Computed values

detailed balance with unit sticking on RPBE//rev-vdW-DF2 run on AlCp adsorbed on Al-terminated γ-TiAl(110) (remark: the same calculation in rev-vdW-DF2 missed its lab check on binding energies) finished: log10 of the desorption rate constant in s⁻¹ (200 °C) = 2.1, log10 of the desorption rate constant in s⁻¹ (300 °C) = 4.5, log10 of the desorption rate constant in s⁻¹ (400 °C) = 6.1